Calculated properties

| crystal | symmetry | case | method | remark | surface energy per unit area [J/m²] | experimental value |
|---|---|---|---|---|---|---|
| SrGaSiH | P3m1 | (11-20) surface, 8.4 Å film | GGA-PBE | - | 0.78 | - |
| tetragonal LaAgCoGe2 (100) | I-4m2, tetragonal | thickness t = 8.4 Å | MACE-MPA-0 (machine-learned potential) | - | 0.98 | - |
| W3Mo2 | Fmmm | (010) surface, 4.4 Å film | DFT-LDA | doubtful: it includes the strain energy of another functional's geometry | 3.52 | - |
| tetragonal RuCoAl2 (110) | P4/mmm, tetragonal | thickness t = 10.3 Å | SevenNet-0 (machine-learned potential) | - | 2.36 | - |
| D1a WNi4 (110) | - | thickness t = 8.0 Å | vdW-DF | doubtful: it includes the strain energy of another functional's geometry | 2.63 | - |
| α-Mg3Bi2 | P-3m1 | (11-20) surface, 9.3 Å film | GGA-PBE | - | 0.46 | - |
| Ni3Fe | I4/mmm | (100) surface, 7.0 Å film | MEAM (force field) | - | 2.13 | - |
| trigonal HfZr2CN2 (10-10) | P-3m1, trigonal | thickness t = 5.6 Å | GGA-PBE | doubtful: it includes the strain energy of another functional's geometry | 2.76 | - |
| tetragonal W4BO (100) | I-4m2, tetragonal | thickness t = 4.4 Å | RPBE | doubtful: it includes the strain energy of another functional's geometry | 1.76 | - |
| rhombohedral InGaO3 (0001) | R-3, rhombohedral | thickness t = 9.4 Å | GGA-PBEsol | - | 1.17 | - |
| β-silicon nitride (0001) | P6_3/m, hexagonal | thickness t = 7.3 Å | DFT-LDA | doubtful: it includes the strain energy of another functional's geometry | 3.14 | Si3N4 (phase not stated): mean surface energy 1.8 J/m² (powder, clean, not oxidised) |
| hexagonal TiCoSi (10-10) | P-62m, hexagonal | thickness t = 10.4 Å | r²SCAN | doubtful: it includes the strain energy of another functional's geometry | 3.03 | - |